Mo (110), bare, reaction MoCl5 → MoCl4* + Cl* at a full inhibitor layer of benzenethiol (bound by PhSH → C6H5S* + ½ H2; 2.0 per nm²), less one molecule per cell,, surface cell area 1.54 nm²; optB88-vdW//r²SCAN+rVV10 (remark: not checked against measurements); transition-state energy referenced to the reactants at infinite separation: -6.36 eV; adsorbed-product state energy with respect to the isolated reactants: -6.52 eV
disordered RuO2 layer on Ru(0001), with 3.8 OH per nm² (a model of ruthenium's native oxide), tetrakis(dimethylamido)titanium adsorbed, 1.57 nm² cell; rev-vdW-DF2//r²SCAN+rVV10 (remark: not checked against measurements; includes a change of the surface's moments; includes a rearrangement of the surface; its electronic state is in doubt; one patch of a glass that a learned potential made); adsorption energy for molecular (undissociated) adsorption, negative if favorable: -2.65 eV
hydrogen-passivated Si0.5Ge0.5(100)-(2×1) surface with a single H on every dimer atom, reaction Si-H* + RuCp2 → Si-Ru(C5H5)* + CpH (with further changes of bonds; RuCp2 = bis(cyclopentadienyl)ruthenium), 10 Pa gas pressure, 1.22 nm² cell; transition-state theory on rev-vdW-DF2//r²SCAN+rVV10 (remark: this method missed its lab check on sticking probabilities; one random arrangement of the alloy; other bonds change too); log10(net TOF / s⁻¹) at 150 °C, without competing reactions: -13.7; log10(net TOF / s⁻¹) at 250 °C, without competing reactions: -11.0; log10(net TOF / s⁻¹) at 350 °C, without competing reactions: -9.1; log10(net TOF / s⁻¹) at 450 °C, without competing reactions: -7.8
TiN (100), bare, reaction AlHMe2 → C2H6Al* + H* (by C-H scission, on the surface's metal atoms; AlHMe2 = hydridodimethylaluminium) at a full inhibitor layer of butanethiol (bound by BuSH → C4H9S* + ½ H2; 5.6 per nm²), surface cell area 1.78 nm²; optB88-vdW//r²SCAN+rVV10 (remark: not checked against measurements; other bonds change too; the inhibitors move aside, over an unknown barrier; the reference layer relaxed to a lower form); adsorbed-product state energy with respect to the isolated reactants: 1.03 eV
bare cubic TaN(100), distorted, reaction [C4H9O3P]H* + HfCl4 → [C4H9O3P]HfCl3* + HCl at a full inhibitor layer of butylphosphonic acid (bound by BuPO3H2 → PC4H10O3* + ½ H2; 5.2 per nm²), less one molecule per cell,, 1.54 nm² cell, gas at 10 Pa; transition-state theory on r²SCAN+rVV10 (remark: not checked against measurements; from a constrained structure, not a true saddle; its electronic state is in doubt; the ideal slab's distortion is peculiar to this cell; the reference layer relaxed to a lower form; with estimated vibrations); Arrhenius activation energy for reaction from the adsorbed state (250 °C): 1.89 eV; log10 of the first-order pre-exponential factor for reaction of the adsorbed species in s⁻¹ at 250 °C: 11.6; log10 of the surface reaction rate constant relative to the adsorbed state, k in s⁻¹, T = 250 °C: -6.6; log10 of the reaction probability at 250 °C: -19.2
Cu (111), bare, Si(NCO)4 adsorbed on a full inhibitor layer of aniline (bound by aniline → C6H6N* + ½ H2; 5.4 per nm²), 10 Pa gas pressure, 1.48 nm² cell; transition-state theory on rev-vdW-DF2//r²SCAN+rVV10 (remark: not checked against measurements; with estimated vibrations); lg θeq for molecular adsorption at 250 °C, with no reactions considered: -11.0
hydroxylated m-ZrO2(-111) surface (4.5 bridging OH/nm²), reaction O-H* + MoCl5 → O-MoCl4* + HCl at a full inhibitor layer of trimethoxy(propyl)silane (bound by Si(nPr)(OMe)3 + H* → SiC5H13O2* + CH4O; 2.3 per nm²), less one molecule per cell,, 10 Pa gas pressure, 1.33 nm² cell; transition-state theory on r²SCAN+rVV10 (remark: not checked against measurements; other bonds change too; with estimated vibrations); base-10 logarithm of the reverse rate coefficient in s⁻¹ at 400 °C: 11.1; log10 of the reaction probability at 400 °C: 0.0
amorphous HfO2 with 6.7 OH per nm², reaction C2H5S2* → C2H4S + S* + H* at a full inhibitor layer of 1,2-ethanedithiol (bound by ethanedithiol + OH* → C2H5S2* + H2O; 3.3 per nm²), 1.19 nm² cell; transition-state theory on optB88-vdW//r²SCAN+rVV10 (remark: r2SCAN+rVV10 missed its lab check on layers' densities and losses; one patch of a glass that a learned potential made; the loss may only thin the layer; with estimated vibrations); log10(net TOF / s⁻¹) at 150 °C, without competing reactions: -12.1; log10(net TOF / s⁻¹) at 250 °C, without competing reactions: -7.2; log10(net TOF / s⁻¹) at 350 °C, without competing reactions: -3.8; log10(net TOF / s⁻¹) at 450 °C, without competing reactions: -1.4
amorphous WO3 with 4.1 OH per nm² (a model of tungsten's native oxide), carrying the product of O-H* + RuCpEt(CO)2 → O-Ru(C5H5)(CO)2* + C2H6, reaction Ru(C5H5)(CO)2* + H2 → RuH(CO)2* + CpH, surface cell area 1.46 nm²; ωB97M-V//r²SCAN+rVV10 (remark: not checked against measurements; one patch of a glass that a learned potential made; the precursor's own reaction is doubtful); overall reaction energy, separated reactants to separated products: 1.21 eV
W (110), bare, reaction Si(OH)(OtBu)3 → Si(OH)(OtBu)2* + OtBu* (Si(OH)(OtBu)3 = tris(tert-butoxy)(hydroxy)silane) at a full inhibitor layer of butanethiol (bound by BuSH → C4H9S* + ½ H2; 6.1 per nm²), less one molecule per cell,, 10 Pa gas pressure, 1.48 nm² cell; transition-state theory on optB88-vdW//r²SCAN+rVV10 (remark: not checked against measurements; a surface atom is drawn up, over an unknown barrier; from a constrained structure, not a true saddle; the final products' energy is unknown; the reference layer relaxed to a lower form; with estimated vibrations); log10(net TOF / s⁻¹) at 150 °C, without competing reactions: -76.8; log10(net TOF / s⁻¹) at 250 °C, without competing reactions: -62.9; log10(net TOF / s⁻¹) at 350 °C, without competing reactions: -53.5
Ru (0001), bare, reaction CoCp2 → Co(C5H5)* + C5H5* (CoCp2 = bis(cyclopentadienyl)cobalt) at a full inhibitor layer of butanethiol (bound by BuSH → C4H9S* + ½ H2; 5.7 per nm²), less one molecule per cell,, surface cell area 1.57 nm²; optB88-vdW//r²SCAN+rVV10 (remark: not checked against measurements; from a constrained structure, not a true saddle; the true top may be higher); transition-state energy referenced to the reactants at infinite separation: 1.14 eV; surface reaction barrier starting from the adsorbed state: 1.81 eV; transition-state destabilization by the inhibitor (positive if raised), inhibited minus uninhibited surface at their respective best sites: 2.13 eV
amorphous TiO2 with 4.1 OH per nm² after the reaction O-H* + MoO2(acac)2 → O-MoO2(acac)* + Hacac, reaction MoO2(acac)* + H2 → MoHO2* + Hacac, surface cell area 1.46 nm²; HSE06-D3(BJ)//r²SCAN+rVV10 (remark: not checked against measurements; a higher saddle may lie on the way; one patch of a glass that a learned potential made; the precursor's own reaction is doubtful); surface reaction barrier starting from the adsorbed state: 1.55 eV; transition-state energy referenced to the reactants at infinite separation: 1.40 eV
a-SiO2 slab with 4.1 surface OH per nm², reaction RuCpEt(CO)2 → Ru(C5H5)Et(CO)* + CO (RuCpEt(CO)2 = dicarbonyl(cyclopentadienyl)(ethyl)ruthenium) at a full inhibitor layer of acetic acid (bound by AcOH + OH* → C2H3O2* + H2O; 3.4 per nm²), surface cell area 1.45 nm²; optB88-vdW//r²SCAN+rVV10 (remark: not checked against measurements; one patch of a glass that a learned potential made; the slab has a lower form); adsorbed-product state energy with respect to the isolated reactants: 1.14 eV
a-Al2O3 slab with 7.2 surface OH per nm², reaction C10H23OSi* + H2 → C10H24OSi + H* at a full inhibitor layer of (dimethylamino)dimethyl(octyl)silane (bound by SiMe2(nOct)(NMe2) + H* → SiC10H23* + C2H7N; 2.7 per nm²), 10 Pa gas pressure, 1.11 nm² cell; transition-state theory on r²SCAN+rVV10 (remark: this method missed its lab check on layers' densities and losses; crowded by its periodic images; includes a surface proton's move; one patch of a glass that a learned potential made; the slab has a lower form); Arrhenius activation energy for reaction from the adsorbed state (250 °C): 1.77 eV; log10 of the first-order pre-exponential factor for reaction of the adsorbed species in s⁻¹ at 250 °C: 11.5; log10 of the surface reaction rate constant relative to the adsorbed state, k in s⁻¹, T = 250 °C: -5.6
Pt (111), bare, tricarbonyl(trimethylenemethane)ruthenium adsorbed on a full inhibitor layer of pyridine (bound by pyridine → C5H4N* + ½ H2; 4.2 per nm²), surface cell area 1.67 nm²; rev-vdW-DF2//r²SCAN+rVV10 (remark: not checked against measurements); adsorption energy for molecular (undissociated) adsorption, negative if favorable: -0.43 eV
wurtzite CoO(0001) with 5.7 bridging OH per nm² (a model of cobalt's native oxide), carrying the product of O-H* + Mo(NtBu)2(NMe2)2 → O-Mo(NtBu)2(NMe2)* + HNMe2, H2 adsorbed, surface cell area 1.40 nm²; r²SCAN+rVV10 (remark: the reference surface relaxed to a lower form); supercell dipole moment change due to adsorption, positive when the positive end points to the vacuum: 0.01 e Å; vibrational zero-point term in the adsorption energy: 0.04 eV; harmonic ΔS of adsorption at 250 °C and 1 bar: -63 J/(mol K)
Co (0001), bare, reaction C4H10O3P* + H2O → BuPO3H2 + OH* at a full inhibitor layer of butylphosphonic acid (bound by BuPO3H2 → PC4H10O3* + ½ H2; 5.4 per nm²), surface cell area 1.47 nm²; RPBE//r²SCAN+rVV10 (remark: r2SCAN+rVV10 missed its lab check on layers' densities and losses; a structure isn't fully relaxed); adsorbed-product state energy with respect to the isolated reactants: 1.32 eV; overall reaction energy, separated reactants to separated products: -1.31 eV; desorption energy E_des of the gas-phase product: -2.63 eV
β-Si3N4(0001) with 6.0 OH and 6.0 NH per nm², carrying the product of Ru(chd)(CO)3 → Ru(chd)(CO)2* + CO, reaction Ru(chd)(CO)2* + H2 → Ru(chd)(CO)(H2)* + CO, 10 Pa gas pressure, 1.50 nm² cell; transition-state theory on r²SCAN+rVV10 (remark: not checked against measurements; the reference surface relaxed to a lower form; the slab has a lower form; with estimated vibrations); log10(net TOF / s⁻¹) at 150 °C, without competing reactions: -16.4; log10(net TOF / s⁻¹) at 250 °C, without competing reactions: -12.7; log10(net TOF / s⁻¹) at 350 °C, without competing reactions: -10.2; log10(net TOF / s⁻¹) at 450 °C, without competing reactions: -8.3
Si(110):H with one Si–H bond per top-layer atom, reaction Si-H* + Hf(MeCp)2Me(OMe) → Si-Me* + HfH(MeCp)2(OMe) (Hf(MeCp)2Me(OMe) = methoxo(methyl)bis(methylcyclopentadienyl)hafnium), surface cell area 1.25 nm²; r²SCAN+rVV10 (remark: this method missed its lab check on barriers); surface reaction barrier starting from the adsorbed state: 2.04 eV; transition-state energy referenced to the reactants at infinite separation: 1.47 eV
model native oxide of Mo: a-MoO3, 4.1 OH nm⁻², reaction [C5H4N]H* + Ru(EtCp)2 → [C5H4N]Ru(EtCp)* + EtCpH (Ru(EtCp)2 = bis(ethylcyclopentadienyl)ruthenium) at a full inhibitor layer of pyridine (bound by pyridine → C5H4N* + H*; 2.0 per nm²), surface cell area 1.46 nm²; optB88-vdW//r²SCAN+rVV10 (remark: not checked against measurements; a structure isn't fully relaxed; from a constrained structure, not a true saddle; its electronic state is in doubt; one patch of a glass that a learned potential made); transition-state energy referenced to the reactants at infinite separation: 1.80 eV; surface reaction barrier starting from the adsorbed state: 3.14 eV
Ge(100) (2×1) reconstructed surface with every dimer atom capped by one H, reaction HfCl4 → HfCl3* + Cl*, surface cell area 1.28 nm²; HSE06-D3(BJ)//r²SCAN+rVV10 (remark: r2SCAN+rVV10 missed its lab check on barriers); surface reaction barrier starting from the adsorbed state: 1.75 eV; transition-state energy referenced to the reactants at infinite separation: 0.96 eV